Simulation summary

VNb (Cmmm), (010) in-plane biaxial strain of -1.2% / DFT-PBE / density of states within about 0.2 eV of the Fermi level 1.540 states/eV per atom / mean Fermi velocity 4.120 10⁵ m/s / energy relative to the unstrained cell 3.036 meV/atom / mean in-plane stress, positive in tension -2.687 GPa
AlNb4C3 (P63/mmc), (11-20) in-plane biaxial strain of -1.5% / DFT (r2SCAN) / strain normal to the (11-20) plane 0.946 %
Mg3PH3 (Pm-3m) / DFT (LDA) / electron effective mass 0.27 m_e
Ga7As6Sb (I-4m2) / PET-OMat-S (machine-learned potential) / formation energy -0.29 eV/atom